Computed values

We ran r2SCAN on r2SCAN+rVV10 geometries on a C atom (bonded to H, 2 C and Ru, and to Hf of the surface) of intact adsorbed Ru(EtCp)2 on am-HfO2 with a surface F concentration of 6.7 at./nm² (surface concentration Γ = 0.84 nm⁻²) (remark: one small patch, and a learned potential made the glass; the surface is metastable, as it has a lower form) and found that its ground-state Bader charge of C is -0.26 e, its Q_Bader of C (final state, incl. core-hole charge) is -1.25 e and its Bader electron gain ΔN of the adsorbate in response to core ionization (overestimates the transferred charge) is 0.09.

When a C atom (bonded to H and 2 C, and to Mo of the surface; one of 2 alike) of intact adsorbed MgCp2 on clean (110) surface of molybdenum (surface concentration Γ = 0.89 nm⁻²) is calculated with r2SCAN on r2SCAN+rVV10 geometries (remark: partly dissociated, with a bond stretched by over 18%), the ground-state Bader charge of C is -0.30 e, the Q_Bader of C (final state, incl. core-hole charge) is -1.25 e, the Bader electron gain ΔN of the adsorbate in response to core ionization (overestimates the transferred charge) is 0.80 and the max–min spread in initial-state C 1s chemical shifts among like atoms is 0.14 eV.

When a defect pair of Be on the Si site and F on the C site in 4H-carborundum (4H polytype, charge +1, on the C site with 4 Si at 1.89 Å and the Si site with 4 C at 1.89 to 1.90 Å, atom: C with 1 Be at 1.80 Å and 3 Si at 1.84 to 1.85 Å, 1.8 Å from the defect) is calculated with r²SCAN, the ground-state Bader charge of C is -2.78 e and the Δq_Bader(C) relative to the pristine bulk is -0.05 e.

We ran r2SCAN on r2SCAN+rVV10 geometries on a C atom (in C6H18ClGaSbSi2; bonded to 3 H and Si; one of 6 alike) of the adsorbed product of the step O-GaCl2* + Sb(SiMe3)3 → O-GaCl(Sb(SiMe3)2)* + SiMe3Cl (earlier: GaCl3 monomer binds at O-H and loses Cl as HCl) on hydroxylated α-cristobalite SiO2(101) (single silanols, 4.9 OH/nm²) (surface concentration Γ = 0.61 nm⁻²) (remark: the product may have lower forms; less sure, as electrons probably drifted into a level that the hole pulls down) and found that its Q_Bader of C (final state, incl. core-hole charge) is -1.38 e and its Bader electron gain ΔN of the adsorbate in response to core ionization (overestimates the transferred charge) is 0.08.

When a C atom (bonded to 2 H, C and Al; one of 3 alike) of intact adsorbed AlEt3 on TiN(111), with a full layer of NH in the places of the next N (coverage 1.08 per nm²) is calculated with r2SCAN on r2SCAN+rVV10 geometries (remark: an idealized termination; the hole is probably overscreened in this small cell), the Q_Bader of C (final state, incl. core-hole charge) is -1.26 e and the Bader electron gain ΔN of the adsorbate in response to core ionization (overestimates the transferred charge) is 0.22.

When a C atom (in C2H5Zn; bonded to 3 H and C) of the adsorbed product of the step O-H* + ZnEt2 → O-ZnEt* + C2H6 on wurtzite ZnO(10-10) hydroxylated to 3.0 terminal and 3.0 bridging OH plus 3.0 adsorbed H2O per nm² (surface concentration Γ = 0.75 nm⁻²) is calculated with r2SCAN on r2SCAN+rVV10 geometries (remark: the product may have lower forms), the ground-state Bader charge of C is 0.02 e, the Q_Bader of C (final state, incl. core-hole charge) is -1.08 e and the Bader electron gain ΔN of the adsorbate in response to core ionization (overestimates the transferred charge) is 0.13.

We ran r2SCAN on r2SCAN+rVV10 geometries on a C atom (in C2H5; bonded to 3 H and C; one of 2 alike) of reacted GaEt3 (split into C2H5Ga (on Ir) and 2 × C2H5 (on Ir)) on clean (111) surface of iridium (surface concentration Γ = 0.98 nm⁻²) (remark: other products may be lower) and found that its ground-state Bader charge of C is -0.03 e, its Q_Bader of C (final state, incl. core-hole charge) is -1.13 e and its Bader electron gain ΔN of the adsorbate in response to core ionization (overestimates the transferred charge) is 0.59.

We ran r2SCAN on r2SCAN+rVV10 geometries on a C atom (in C11H24N3Zr; bonded to H, 2 C and Zr; one of 5 alike) of reacted ZrCp(NMe2)3 (turned into C11H24N3Zr (with H from the slab, on O)) on amorphous Al2O3 surface with OH at an areal density of 7.2 nm⁻² (surface concentration Γ = 0.45 nm⁻²) (remark: one small patch, and a learned potential made the glass; the surface is metastable, as it has a lower form; other products may be lower) and found that its ground-state Bader charge of C is -0.10 e, its Q_Bader of C (final state, incl. core-hole charge) is -1.28 e and its Bader electron gain ΔN of the adsorbate in response to core ionization (overestimates the transferred charge) is 0.08.

We ran r2SCAN on r2SCAN+rVV10 geometries on a C atom (in C8H13Pt; bonded to 3 H and Pt; C-Pt 2.01 Å) of reacted Pt(MeCp)Me3 (split into C8H13Pt (on Ge and Si) and CH3 (on Si)) on clean p(2×2)-reconstructed Si0.5Ge0.5(100) surface with asymmetric dimers (surface concentration Γ = 0.82 nm⁻²) (remark: one random arrangement of the alloy; other products may be lower; less sure, as electrons probably drifted into a level that the hole pulls down) and found that its Q_Bader of C (final state, incl. core-hole charge) is -1.03 e and its Bader electron gain ΔN of the adsorbate in response to core ionization (overestimates the transferred charge) is 0.45.